Simulation summary

tetragonal CdKSb [P4/nmm]; DFT (PBEsol); calculated bandgap 0.00 eV